Computed values

HSE06 hybrid DFT run on CuGeNO (space group Pmc2_1), (010) facet, 6.7 Å thick layer finished: surface energy = 1.22 J m-2
DFT (PBEsol) run on ZrPdAg (space group P6_3/mmc), (11-20) facet, 9.4 Å thick layer finished: surface energy = 1.55 J m-2
rev-vdW-DF2 run on TaW2Mo (space group F-43m), (110) facet, 4.5 Å thick layer (remark: doubtful: it includes the strain energy of another functional's geometry) finished: surface energy = 3.25 J m-2
HSE06 hybrid DFT run on Ir3Ni7 (space group C2/m), (100) facet, 12.6 Å thick layer (remark: doubtful: it includes the strain energy of another functional's geometry) finished: surface energy = 2.65 J m-2
optB88-vdW run on Na2InGaSe4 (space group I-4), (100) facet, 16.8 Å thick layer (remark: doubtful: it includes the strain energy of another functional's geometry) finished: surface energy = 0.52 J m-2
DFT (PBEsol) run on Zr3ZnIn2 (space group P4/mmm), (110) facet, 4.4 Å thick layer finished: surface energy = 1.54 J m-2
HSE06 hybrid DFT run on RbO2F2 (space group C2/m), (010) facet, 4.4 Å thick layer (remark: doubtful: it includes the strain energy of another functional's geometry) finished: surface energy = 0.13 J m-2
MACE-MPA-0 (machine-learned potential) run on Ca2Zn3In (space group Cm), (010) surface, 4.5 Å film finished: surface energy = 0.75 J m-2
DFT (PBEsol) run on BaAuSn (space group P6_3/mmc), (11-20) facet, 4.7 Å thick layer finished: surface energy = 0.68 J m-2
PET-OMAD-S (machine-learned potential) run on BaIrAs2 (space group Cmcm), (001) facet, 4.5 Å thick layer finished: surface energy = 0.58 J m-2
BLYP run on ZrMoSi (space group Pnma), (100) surface, 3.5 Å film (remark: doubtful: it includes the strain energy of another functional's geometry) finished: surface energy = 2.06 J m-2
PET-OMAD-S (machine-learned potential) run on SrLaIr2Ge4 (space group Amm2), (010) facet, 6.6 Å thick layer finished: surface energy = 1.03 J m-2
DFT (PBEsol) run on PtSe (space group P4_2/m), (110) facet, 11.9 Å thick layer finished: surface energy = 1.23 J m-2
HISS run on AuCu2 (space group I4_1/amd), (001) facet, 11.5 Å thick layer (remark: doubtful: it includes the strain energy of another functional's geometry) finished: surface energy = 1.10 J m-2
r2SCAN meta-GGA run on Ti6CoCu5 (space group C2/m), (001) facet, 12.6 Å thick layer (remark: doubtful) finished: surface energy = 1.83 J m-2
PET-OMat-S (machine-learned potential) run on FeCoPtNi (space group I-4m2), (100) facet, 7.3 Å thick layer finished: surface energy = 2.26 J m-2
r2SCAN meta-GGA run on La2CuSi2 (space group C2/m), (010) facet, 6.3 Å thick layer finished: surface energy = 1.32 J m-2
HISS run on Cu2Sn3 (space group R-3c), (0001) facet, 10.5 Å thick layer (remark: doubtful: it includes the strain energy of another functional's geometry) finished: surface energy = 0.76 J m-2
PET-MAD-S 1.6 (machine-learned potential) run on TaRh2Zn (space group I4/mmm), (100) facet, 10.2 Å thick layer finished: surface energy = 2.33 J m-2
MACE-MPA-0+D3(BJ) (machine-learned potential) run on RbBa2TaO5 (space group Immm), (100) surface, 8.1 Å film finished: surface energy = 0.72 J m-2
DFT (PBEsol) run on Ac2S2Te (space group P-3m1), (11-20) facet, 4.8 Å thick layer finished: surface energy = 0.61 J m-2
r2SCAN+D3(BJ) run on Y4SeS2 (space group R-3m), (10-11) facet, 10.0 Å thick layer finished: surface energy = 1.29 J m-2
r2SCAN+SOC run on TiTa8 (space group I4/mmm), (110) facet, 13.9 Å thick layer (remark: doubtful: it includes the strain energy of another functional's geometry) finished: surface energy = 2.58 J m-2
DFT (PBEsol) run on Nb2MoGe6 (space group C222), (001) surface, 13.4 Å film finished: surface energy = 1.83 J m-2
SOGGA run on YbZnSn (space group P6_3mc), (10-10) facet, 15.9 Å thick layer (remark: doubtful: it includes the strain energy of another functional's geometry) finished: surface energy = 1.48 J m-2
HSE06 hybrid DFT run on xenotime-type dysprosium arsenate, (110) facet, 5.0 Å thick layer (remark: doubtful: it includes the strain energy of another functional's geometry) finished: surface energy = 0.75 J m-2
MACE-MPA-0 (machine-learned potential) run on Ga4N2PAs (space group Cm), (010) facet, 8.8 Å thick layer finished: surface energy = 0.30 J m-2
EAM (force field) run on FeCo5 (space group P-62m), (10-10) facet, 3.7 Å thick layer finished: surface energy = 2.24 J m-2
r2SCAN meta-GGA run on TaNbN2 (space group P-62m), (10-10) facet, 14.6 Å thick layer finished: surface energy = 3.33 J m-2
r2SCAN+SOC run on Ir4Rh5 (space group I4/mmm), (110) facet, 11.4 Å thick layer (remark: doubtful: it includes the strain energy of another functional's geometry) finished: surface energy = 3.01 J m-2
DFT-LDA run on HfSiC2 (space group Pmc2_1), (010) facet, 12.4 Å thick layer (remark: doubtful: it includes the strain energy of another functional's geometry) finished: surface energy = 2.38 J m-2
MACE-MPA-0 (machine-learned potential) run on BaLaAu4 (space group P6/mmm), (11-20) surface, 9.5 Å film finished: surface energy = 0.63 J m-2